Calculated properties

[DD-r2SCAN] zinc-blende SiGe in F-43m, vacancy of Ge next to interstitial O, an ordered alloy, net spin 0 μB at charge 0 and 1 μB at charge -1, in a metastable form at charge -1 (remark: such values missed their lab check): relaxation energy in charge state 0, from the equilibrium geometry of charge state -1 = 0.13 eV, electron–phonon coupling strength (Huang–Rhys factor) in charge state 0, from the geometry of charge state -1 = 11, effective harmonic phonon energy of the q = 0 potential energy curve in the 0/-1 configuration coordinate diagram = 12 meV, relaxation energy in charge state -1, from the equilibrium geometry of charge state 0 = 0.15 eV, electron–phonon coupling strength (Huang–Rhys factor) in charge state -1, from the geometry of charge state 0 = 11, effective harmonic phonon energy of the q = -1 potential energy curve in the 0/-1 configuration coordinate diagram = 13 meV
[ωB97M-V//ωB97X-D3(BJ)] gaseous Fe(CO)3(thf), name: tricarbonyl(tetrahydrofuran)iron (remark: not checked against measurements): first vertical ionization energy = 6.69 eV
[DFT-r2SCAN] amorphous gallium zinc oxide with an atomic Ga:Zn ratio of 5:1, H on metal at an O vacancy holding one H (charge -1; with two electrons trapped on metals) (remark: such values missed their lab check, which had only other elements; a learned potential made the glass; some sites include a lasting rearrangement of the glass): ²H C_Q magnitude (mean of 27 sites) = 0.076 MHz, minimum magnitude of the ²H quadrupolar coupling constant C_Q over 27 sites = 0.037 MHz, largest absolute ²H quadrupole coupling constant C_Q among 27 sites = 0.109 MHz, 1σ width of the distribution of ²H quadrupolar coupling (C_Q) magnitudes over 27 sites = 0.018 MHz, ²H NQCC magnitude abs(C_Q), averaged over the 8 sites where it is bonded to 1 Ga = 0.074 MHz, ²H NQCC magnitude abs(C_Q), averaged over the 10 sites where it is bonded to 2 Ga = 0.085 MHz
[r2SCAN on r2SCAN+rVV10 geometries] hydroxylated monoclinic HfO2(-111) surface (2.3 terminal OH/nm², 2.3 bridging OH/nm²), surface O atom (bonded to 3 Hf, and to Ta of the adsorbate; 1.1 Å below the adsorbate-free surface's top heavy atom) beside the adsorbed product of the step O-Ta(NMe2)4* + H2O → O-Ta(NMe2)3(OH)* + HNMe2 (earlier: Ta(NMe2)5 binds at O-H and loses NMe2 as HNMe2), coverage 0.76 per nm² (remark: the product may have lower forms): O Bader charge (ground state) = -1.36 e, atoms-in-molecules (AIM) charge on O with the core vacancy present and its charge counted = -0.83 e
[DFT-HSE06] monoclinic gallium sesquioxide, (V_O–S_O) defect complex, charge +1, spin 1/2, on the O site with 3 Ga at a mean 1.91 Å and the O site with 3 Ga at a mean 1.91 Å, about C1 symmetry, nucleus: Ga with 3 O at 1.85 to 1.89 Å, with the most spin (remark: this charge is never the stable one): CQ(⁶⁹Ga) = 17.0 MHz, quadrupolar asymmetry parameter ηQ = 0.61, atomic spin population (Voronoi partitioning) = 0.399 electrons, s-orbital spin population in the atom's PAW sphere = 0.110 electrons, p-orbital spin population in the atom's PAW sphere = 0.099 electrons, atomic d spin population ρd (PAW sphere) = 0.007 electrons
[HSE06 on r2SCAN geometries] amorphous form of In2O3, O atom (bonded to 4 In; 3.07 Å from the defect) at interstitial H (charge -1; as a hydroxyl; nearest metals In at 2.3 Å, In at 2.6 Å, In at 2.7 Å, In at 2.9 Å and In at 3.0 Å) (remark: such values missed their lab check; a learned potential made the glass; metals trap two of the electrons, and in HSE06 such forms are almost never as stable as charge +1; includes a lasting rearrangement of the glass): electric quadrupole coupling constant C_Q of the O-17 nucleus = 1.60 MHz
[DD-RSH-CAM] ordered Mg0.5Zn0.5O in Pmc21, Si_i center, an ordered alloy (remark: this charge state isn't settled): dNN(Si–O) at q = +4 = 1.62 Å, dNN(Si–O) at q = +3 = 1.62 Å, dNN(Si–O) at q = +2 = 1.65 Å, dNN(Si–O) at q = 0 = 1.65 Å
[r2SCAN+rVV10] hydroxyl-terminated α-Al2O3(0001) (15.3 μ-OH/nm²), band of the Mo-O stretch of O bonded to Al and Mo (one mode per cell) at the reacting site after the step O-MoCl4* + H2O → O-MoCl3(OH)* + HCl (earlier: MoCl5 binds at O-H and loses Cl as HCl), 1.4 nm² cell (remark: not checked against measurements; the product may have lower forms): out-of-plane IR intensity per cell = 130 km/mol
[r2SCAN+rVV10//rev-vdW-DF2] adsorbed Ru(chd)(CO)3 → adsorbed Ru(cyclo[CH2CHCHCHCHCH])(CO)3 + adsorbed H on Ru(10-15) pre-covered by CO at 5.9 nm⁻², 1.69 nm² cell, chd: 1,3-cyclohexadiene (remark: this method puts whole depositions too far uphill; an adsorbate's ring lies on the surface, and has nearly left its metal; an adsorbed state may be short-lived): reaction energy E_rxn, non-interacting separate adsorbates = -1.16 eV
[ωB97M-V/SMD//B3LYP-D4] the aqueous cleavage of the Si-O bond of Si(OH)3-OSi(CH3)3 (a cluster model of a silylated oxide or low-k film) by water, 3 further explicit waters, in pure water, associative path (remark: this method missed its lab check): electronic energy of the pre-reaction complex with respect to the separated reactants = -44.7 kJ/mol, relative electronic energy of TS1 (Si–O formation and 2 H transfers, separated reactants taken as zero) = 33.3 kJ/mol, electronic energy change from the separated reactants to the first intermediate (adduct) = 28.4 kJ/mol, TS2 electronic energy (H transfer, vs. free reactants) = 31.7 kJ/mol, electronic energy of the second reaction intermediate (adduct) measured from the reactants at infinite separation = 13.3 kJ/mol, ΔE(TS3, Si–O cleavage) relative to isolated reactants = 14.9 kJ/mol
[ωB97X-D3(BJ)] transition state of the gas-phase abstraction MoH2(EtCp)2 + CH3 → MoH2(cyclo[C(CHCH3)CHCHCHCH])(EtCp) + CH4, doublet path: length of the C-H bond being cleaved = 1.29 Å, Mayer bond order (MBO) of the C–H bond being broken = 0.53, length of the developing carbon–hydrogen bond = 1.40 Å, forming-bond C-H Mayer BO = 0.51
[DFT-r2SCAN] amorphous In-Zn oxide (In:Zn = 5:1), O atom (bonded to 4 In; 2.98 Å from the defect) at an O vacancy holding one H (charge +1; as H on metal; the missing O was bonded to 3 In; nearest metals In at 2.1 Å, In at 2.3 Å, In at 2.4 Å, Zn at 3.1 Å and In at 3.8 Å) (remark: such values missed their lab check; a learned potential made the glass): electric quadrupole coupling constant C_Q of the O-17 nucleus = -2.46 MHz, ηQ = 0.61
[DFT-r2SCAN] HfZrO4 in Pc, Ti on Hf's site, net spin 0 μB at charge 0 and 1 μB at charge -1 (remark: from an extrapolated curve; such barriers missed their lab check, and real ones can be far lower): classical activation energy for electron capture at charge 0, from the CC diagram = 0.03 eV
[rev-vdW-DF2] Si2Cl6 adsorbed on Ni-terminated δ-Ni2Si(100) (axes b < a < c) precovered with 22.9 Ni per nm², 1.05 nm² cell: net QTAIM charge on the adsorbate = -0.11 e, change in work function due to adsorption = -0.88 eV, highest harmonic wavenumber of the adsorbate = 561 cm^-1
[DFT-r2SCAN] the 180° domain wall on (11-20) in wurtzite AgI, the armchair inversion boundary, at -3% biaxial strain across the polar axis (remark: not checked against measurements; the functionals may have ended in unlike forms of the wall; a lower form on the path isn't counted): wall energy = 8.2 mJ/m²
[r2SCAN on r2SCAN+rVV10 geometries] OH-terminated α-cristobalite SiO2(101) bearing 4.9 single Si–OH groups per square nanometer, C atom (in C8H23OSb2Si2; bonded to 3 H and C) of the adsorbed product of the step O-Sb(OEt)2* + Sb(SiMe3)3 → O-Sb(OEt)(Sb(SiMe3)2)* + SiMe3(OEt) (earlier: Sb(OEt)3 binds at O-H and loses OEt as EtOH), coverage 0.61 per nm² (remark: the product may have lower forms; less sure, as electrons probably drifted into a level that the hole pulls down): atoms-in-molecules (AIM) charge on C with the core vacancy present and its charge counted = -1.10 e, core-hole-induced increase in the adsorbate's Bader electron count (overestimates CT) = 0.05
[rev-vdW-DF2] Si(100)-(2×1) with 0.5 ML OH and 0.5 ML H (one of each on every dimer, OH all on one side of the row), band of the N-C stretch of CH2 bonded to C and N (mixed with the C-C stretch of CH3 bonded to C; the lower in wavenumber of 2 such; one mode per cell) at the reacting site after the step O-H* + Hf(NEtMe)4 → O-Hf(NEtMe)3* + HNEtMe, 1.2 nm² cell (remark: the product may have lower forms): harm. freq. = 855 cm^-1
[DFT-HSE06] hexagonal lanthanum sesquioxide, (V_O–Ge_La) defect complex, charge 0, spin 1/2, on the O site with 4 La at a mean 2.39 Å, about Cs symmetry, nucleus: La with 6 O at 2.36 to 2.56 Å, 3.97 Å from the atom with the most spin, mean of 2 alike (remark: this charge is never the stable one; the isotropic part lacks core polarization): eigenvalue of the ¹³⁹La hyperfine interaction tensor with the smallest absolute value = 23.6 MHz, intermediate-magnitude principal value of the ¹³⁹La hyperfine tensor = 24.6 MHz, largest-magnitude principal value of the HFC tensor A(¹³⁹La) = 39.2 MHz
[HISS] O vacancy with 2 H atoms added near the interface between amorphous SiO2 and β-Ga2O3(-201), 1.0 Å into the β-Ga2O3 from interface 1 (remark: one site in one model; a metastable level in HSE06; the passivant doesn't stay bonded at the defect; includes a wider rearrangement of the stack; the same calculation in HSE06 missed its lab check): (+4/+3) CTL referenced to the VBM of β-Ga2O3 = 4.17 eV
[r2SCAN+rVV10] individual nickel atom adsorbed on the (0001) surface of cobalt under an equibiaxial compressive strain of 1.5% (remark: this method missed its lab check on metal adatoms): energy change on adsorbing an isolated atom on the surface (negative if bound) = -3.771 eV
[HSE06-D3(BJ)//r2SCAN+rVV10] bare Ge(111), with adatoms and rest atoms (2×2), etch step PF3(g) → F (on 1 Ge) + PF2 (on 1 Ge) (PF3 breaking its P-F bond), 1.66 nm² cell (remark: not checked against measurements): reactant adsorption energy (negative if bound) = -0.39 eV, ΔE (separated reactants → product) = -0.24 eV
[binary-encounter-Bethe (BEB) theory on G0W0 levels//ωB97X-D3(BJ)] gaseous Cu(nacnac)(NH3), name: ammine(N,N'-dimethyl-2,4-pentanediiminato)copper (remark: not checked against measurements): Maxwellian electron-impact ionization rate coefficient at Te = 2 eV = 2.6e-15 m³/s, Maxwellian electron-impact ionization rate coefficient at Te = 3 eV = 1.3e-14 m³/s, Maxwellian electron-impact ionization rate coefficient at Te = 5 eV = 5.8e-14 m³/s, Maxwellian electron-impact ionization rate coefficient at Te = 10 eV = 2.5e-13 m³/s
[DFT-r2SCAN] amorphous 3:1:1 indium-gallium-zinc oxide, Ga atom (bonded to 4 O; 2.73 Å from the defect) at interstitial H (charge +1; as a hydroxyl; nearest metals In at 2.6 Å, In at 2.6 Å, In at 2.6 Å, Ga at 2.7 Å and In at 2.8 Å) (remark: not checked against measurements; a learned potential made the glass; includes a lasting rearrangement of the glass; without the cell's charged background, about 0.2 eV higher per unit of positive charge; with the core hole its sign may differ): initial-state Ga 1s core-level shift (CLS) from the mean Ga binding energy in the defect-free film = -0.01 eV, Ga 1s BE shift (initial state only, same atom, defective minus pristine) = -0.19 eV
[LC-ωPBE-D3(BJ)/SMD//B3LYP-D4] Ge–Ge bond cleavage by water in the Ge cluster model Ge(GeH3)(OH)F-GeH3 in the aqueous phase, 3 further explicit waters, in pure water, an alternative to the lowest path found, direct path with no adduct (remark: this method missed its lab check; ωB97M-V's barriers for Ge and SiGe are far above those from measured etch rates): free energy of activation ΔG_act (25 °C, max. rise from reactants or any prior minimum) = 158.7 kJ/mol